Computed values

PBEsol on HSE06 geometries run on hexagonal La2O3 (P-3m1), F on O's site next to a vacancy of La, charge -3, spin 1/2, on the O site with 4 La at a mean 2.39 Å, about Cs symmetry, nucleus: La with 7 O at 2.35 to 2.80 Å, 3.76 Å from the atom with the most spin, mean of 2 alike (remark: hardly checked against measurements for such a metal; the orbital term is left out, and may be large; the isotropic part lacks core polarization) finished: A_iso(¹³⁹La) = -2.75 MHz, lanthanum-139 axial hyperfine parameter b (with A∥ = a + 2b) = 3.88 MHz